Computed values

crystal	space group	case	theory	remark	result
Sn5Ge4Pb3	P3m1	-	PET-OMAD-S (machine-learned potential)	-	elastic constant C44 14.38 GPa; Poisson's ratio (Hill average) 0.319; longitudinal speed of sound in a polycrystal 3.135 km/s; transverse speed of sound in a polycrystal 1.618 km/s; elastic Debye temperature 169.6 K
AlGa2N2As	Cm	-	DFT (r2SCAN)	-	transverse speed of sound in a polycrystal 3.936 km/s; elastic Debye temperature 538.2 K
CdZn4SeTe4	R3m	-	PET-OMAD-S+D3(BJ) (machine-learned potential)	-	volume 27.0 Å³/atom
KBC	P63/mmc	-	DFT (PBEsol)	-	extinction coefficient at 193 nm 0.965
In4GeS3	I4/mmm	ε = +2% along [100], all other strain components zero	DFT (r2SCAN)	without LO-TO splitting	highest zone-center phonon frequency 210 cm-1
Au2Ca2AsP	P3m1	shear strain of +1.8% between the [0001] and [11-20] directions	SG4	-	lowest optical phonon at the zone centre (negative if imaginary) 24.55 cm⁻¹
AlZnCu4	C2/m	(100)-plane biaxial strain: -0.75%	hybrid DFT (HSE06)	-	computed band gap 0.00 eV
SnAu2Sr	R-3m	-	hybrid DFT (HSE06)	without LO-TO splitting	highest zone-center phonon frequency 137 cm-1